DFT results

We ran HSE06 hybrid DFT on Si at the Al position (Si_Al) in corundum (alumina) (net spin moment: 1 μB for charge 0, 0 μB for charge -1, metastable defect configuration for charge -1) (remark: one charge is never the lowest (negative U); such barriers missed their lab check, and real ones can be far lower) and found that its classical capture barrier from the configuration-coordinate curves (electron capture at charge 0) is 0.03 eV and its Marcus capture barrier (electron capture at charge 0) is 0.03 eV.

When In on Ga's site next to a vacancy of Ga in wurtzite GaN (P63mc) (net spin 1 μB at charge -2 and 0 μB at charge -3) is calculated with DD-r2SCAN (remark: from an extrapolated curve; such barriers missed their lab check, and real ones can be far lower), the classical capture barrier from the configuration-coordinate curves (hole capture at charge -3) is 2.17 eV.